Simulation summary

With DFT (PBEsol), we obtain for SnTiS2Se2 (C2) (remark: doubtful) an electron band mass of 1.34 m0.

With vdW-DF-cx, we obtain for tetragonal Zn<sub>5</sub>STe<sub>4</sub> (I-4m2) an electron band mass of 0.10 m0.

With DFT (PBEsol), we obtain for monoclinic Pb<sub>6</sub>S<sub>3</sub>SeTe<sub>2</sub> (C2/m) (remark: doubtful) an electron band mass of 0.12 m0.

Calculations on tetragonal RbLiCdS<sub>2</sub> (I-4m2) with TASK yield an electron band mass of 0.36 m0.

Calculations on orthorhombic LaAuS<sub>2</sub> (Pnnm) with DFT (PBEsol) yield an electron band mass of 0.33 m0.

Calculations on Cs2TeI4Cl2 (I4/mmm) with DFT (PBEsol) yield an electron band mass of 0.33 m0.

With DFT (PBEsol), we obtain for orthorhombic Al<sub>5</sub>Bi<sub>2</sub>AsSe<sub>3</sub> (Pmm2) an electron band mass of 0.12 m0.

Calculations on Zn2HgSbI3 (Pm) with hybrid DFT (HSE06) yield an electron band mass of 0.15 m0.